Computed values

## Hf3C2As [P6_3/mmc, No. 194]
DFT-r2SCAN results
plasma frequency: 4.44 eV
rms Fermi velocity: 6.23 ×10⁵ m/s
resistivity times mean free path: 16.0 ×10⁻¹⁶ Ω m²
lowest plasma frequency: 2.22 eV
highest plasma frequency: 5.21 eV
resistivity times mean free path along best axis: 11.7 ×10⁻¹⁶ Ω m²

## CaY2HfO6 [R3, No. 146]
DFT-r2SCAN results
nearest neighbours (Hf–O): 2.06 Å
nearest neighbours (Y–O): 2.20 Å
nearest neighbours (Ca–O): 2.28 Å

## CuMn2(PO4)2 [P-1, No. 2]
r2SCAN+U results
mean electron effective mass: 8.10 electron masses

## MnRu5Ga6 [Immm, No. 71]
DFT-r2SCAN results
states at the Fermi level: 0.27 per eV per atom